The initial uptake of bis(ethylcyclopentadienyl)ruthenium after the inhibitor diethyl disulfide (100 Pa; a full layer wherever it stays) on pristine Ru(0001) compared with an amorphous Si3N4 surface carrying 4.3 NH2 and 4.3 NH groups per nm² (p_precursor = 10 Pa) was studied in transition-state theory on r²SCAN+rVV10 (no better than guessing on published processes) (remark: this method missed its lab check on sticking probabilities; first steps on ideal surfaces, not a film's selectivity; one patch of a glass that a learned potential made; the slab has a lower form; this approach missed its lab check on selectivity; uptake on Ru(0001) is rough; uptake on Si3N4 is rough), where its log10 of the relative uptake rate on Ru(0001) versus Si3N4 at 150 °C equals 17.1, its log10 of the relative uptake rate on Ru(0001) versus Si3N4 at 250 °C equals 13.8 and its log10 of the relative uptake rate on Ru(0001) versus Si3N4 at 350 °C equals 11.6.